Calculated properties

1. molybdenum monoarsenide in P63/mmc, hexagonal: LDA average DOS within approximately ±0.2 eV of the Fermi level 0.480 states/eV per atom
2. CuAu2In in P4/mmm, tetragonal: r2SCAN average DOS within approximately ±0.2 eV of the Fermi level 0.271 states/eV per atom, ⟨vF⟩ 12.49 10⁵ m/s, intraband plasma frequency ωp (isotropic average) 8.504 eV, ħω_p,ab 8.389 eV, Drude plasma energy ħω_p along the c axis 8.729 eV, product of resistivity and electron mean free path, averaged over directions 9.036 10⁻¹⁶ Ω m²